Calculated properties

| Compound | Theory | Remark | Reaction threshold energy from thermochemistry at 0 K [eV] |
|---|---|---|---|
| gas-phase DEA reaction IrBr4 + e⁻ → IrBr3 + Br⁻ | PBE0-D3(BJ)//ωB97X-D3(BJ) | not checked against measurements; a ground state's spin is unsure | -1.33 |
| gas-phase dissociative electron attachment e⁻ + SiH2(PMe3) → SiH2⁻ + PMe3 | B2GP-PLYP-D3(BJ)//ωB97X-D3(BJ) | not checked against measurements | 0.67 |